Computed values

| crystal | space group | functional | remark | result |
|---|---|---|---|---|
| PtPd3Ge2Si2 | Pm | PET-MAD-S 1.6 (machine-learned potential) | without LO-TO splitting | top zone-centre optical mode 338 cm⁻¹ |
| trigonal GaY2BN4 | P3m1 | PBE | - | calculated min. direct gap 1.219 eV |
| Pb2Zn2Se3Te | Pm | PET-OMAD-S (machine-learned potential) | - | cell volume per atom 28.0 Å^3/atom |
| trigonal Zr2GeO6 | P-3m1 | r2SCAN | - | CBM effective mass 1.35 m0 |